DFT results

NbCoRhIr (Pmmm) was studied in r2SCAN, where its electrons per atom (filled shells, Ir 5d) equals 7.9 and its band centre from the Fermi level (filled shells, Ir 5d) equals -3.43 eV.
Within r2SCAN+rVV10, CsKThBr6 (P-31c) is found to have an electrons per atom (filled shells, Cs 5p) of 6.0, a band centre from the valence band top (filled shells, Cs 5p) of -6.22 eV, an electrons per atom (filled shells, K 3p) of 6.0, a band centre from the valence band top (filled shells, K 3p) of -11.49 eV, an electrons per atom (filled shells, Th 6d) of 2.1 and an electrons per atom (filled shells, Th 5f) of 0.6.
La3NiSi2 (Pnma) was studied in r2SCAN, where its electrons per atom (filled shells, La 5d) equals 2.1, its band centre from the Fermi level (filled shells, La 5d) equals -1.98 eV, its electrons per atom (filled shells, La 4f) equals 0.2, its band centre from the Fermi level (filled shells, La 4f) equals -1.38 eV, its electrons per atom (filled shells, Ni 3d) equals 8.8 and its band centre from the Fermi level (filled shells, Ni 3d) equals -1.96 eV.
Within r2SCAN, NaCuZrS3 (Cmcm) is found to have an electrons per atom (filled shells, Cu 3d) of 9.6, a band centre from the valence band top (filled shells, Cu 3d) of -2.54 eV, an electrons per atom (filled shells, Zr 4d) of 2.7, an electrons per atom (filled shells, S 3p) of 4.8 and a band centre from the valence band top (filled shells, S 3p) of -3.35 eV.
Pt2AlSn (P21/m) was studied in r2SCAN, where its electrons per atom (filled shells, Pt 5d) equals 9.0, its band centre from the Fermi level (filled shells, Pt 5d) equals -3.93 eV, its electrons per atom (filled shells, Al 3p) equals 2.0, its band centre from the Fermi level (filled shells, Al 3p) equals -4.30 eV, its electrons per atom (filled shells, Sn 5s) equals 1.5 and its band centre from the Fermi level (filled shells, Sn 5s) equals -7.61 eV.
Within r2SCAN+rVV10, C6H4N3Cl (P-1) is found to have an electrons per atom (filled shells, C 2p) of 2.6, a band centre from the valence band top (filled shells, C 2p) of -5.60 eV, an electrons per atom (filled shells, H 1s) of 0.7, a band centre from the valence band top (filled shells, H 1s) of -6.57 eV, an electrons per atom (filled shells, N 2p) of 3.4 and a band centre from the valence band top (filled shells, N 2p) of -4.72 eV.
Within r2SCAN, Ba3V2O3S4 (P63) is found to have an electrons per atom (filled shells, Ba 5p) of 5.9, a band centre from the valence band top (filled shells, Ba 5p) of -12.81 eV, an electrons per atom (filled shells, V 3d) of 3.3, a band centre from the valence band top (filled shells, V 3d) of -3.51 eV, an electrons per atom (filled shells, O 2p) of 4.9 and a band centre from the valence band top (filled shells, O 2p) of -4.56 eV.
Ce2Cu5Zn2 (R-3m) was studied in r2SCAN, where its electrons per atom (filled shells, Ce 5d) equals 2.8, its band centre from the Fermi level (filled shells, Ce 5d) equals -2.21 eV, its electrons per atom (filled shells, Ce 4f) equals 1.1, its band centre from the Fermi level (filled shells, Ce 4f) equals -0.37 eV, its electrons per atom (filled shells, Cu 3d) equals 9.7 and its band centre from the Fermi level (filled shells, Cu 3d) equals -3.11 eV.